Calculated properties

Formula & Symmetry & Theory & Result \\
\hline
Au$_3$Pd$_3$Ti$_2$ & #155 & r2SCAN & EFG V$_{zz}$ (Au) -20.3 ×10²¹ V/m²; EFG asymmetry parameter η at the Au site 0.00; unsigned quadrupole coupling constant (QCC) of Au 268 MHz; highest pure quadrupole resonance frequency of gold 134 MHz \\
LaPd2Au3 & P6/mmm & r2SCAN & EFG V$_{zz}$ (Au) -23.4 ×10²¹ V/m²; EFG asymmetry parameter η at the Au site 0.94; unsigned quadrupole coupling constant (QCC) of Au 309 MHz; highest pure quadrupole resonance frequency of gold 176 MHz \\
Sn$_4$Au$_2$Ni & #166 & r2SCAN & EFG V$_{zz}$ (Au) -8.07 ×10²¹ V/m²; EFG asymmetry parameter η at the Au site 0.03 \\
AuCrSnS₃ & Cmcm, orthorhombic & r2SCAN & EFG V$_{zz}$ (Au) -41.4 ×10²¹ V/m²; EFG asymmetry parameter η at the Au site 0.12; unsigned quadrupole coupling constant (QCC) of Au 548 MHz; highest pure quadrupole resonance frequency of gold 275 MHz \\
Al$_3$Au$_2$PdHf$_3$ & #189 & r2SCAN & EFG V$_{zz}$ (Au) -18.9 ×10²¹ V/m²; EFG asymmetry parameter η at the Au site 0.00; unsigned quadrupole coupling constant (QCC) of Au 251 MHz; highest pure quadrupole resonance frequency of gold 125 MHz \\
Ir$_5$Rh$_2$Fe & #139 & r2SCAN & EFG V$_{zz}$ (Fe) -0.57 ×10²¹ V/m² \\
ZnIr$_2$Si & #63 & r2SCAN & EFG V$_{zz}$ (Ir) 7.03 ×10²¹ V/m²; EFG asymmetry parameter η at the Ir site 0.28; unsigned quadrupole coupling constant (QCC) of Ir 139 MHz; highest pure quadrupole resonance frequency of iridium 70.2 MHz \\
GaAuPd & #189 & r2SCAN & EFG V$_{zz}$ (Au) -10.1 ×10²¹ V/m²; EFG asymmetry parameter η at the Au site 0.49 \\
AuSmAs$_2$ & #64 & r2SCAN & EFG V$_{zz}$ (Au) 4.73 ×10²¹ V/m²; EFG asymmetry parameter η at the Au site 0.28; unsigned quadrupole coupling constant (QCC) of Au 62.5 MHz; highest pure quadrupole resonance frequency of gold 31.7 MHz \\
AuCoSrP & #129 & r2SCAN & EFG V$_{zz}$ (Au) 40.0 ×10²¹ V/m²; EFG asymmetry parameter η at the Au site 0.00; unsigned quadrupole coupling constant (QCC) of Au 529 MHz; highest pure quadrupole resonance frequency of gold 264 MHz \\
IrCoLaP$_2$ & #119 & r2SCAN & EFG V$_{zz}$ (Ir) 3.00 ×10²¹ V/m²; EFG asymmetry parameter η at the Ir site 0.15; unsigned quadrupole coupling constant (QCC) of Ir 59.3 MHz; highest pure quadrupole resonance frequency of iridium 29.8 MHz \\
AlIr$_2$La$_2$ & #15 & r2SCAN & EFG V$_{zz}$ (Ir) 36.3 ×10²¹ V/m²; EFG asymmetry parameter η at the Ir site 0.85 \\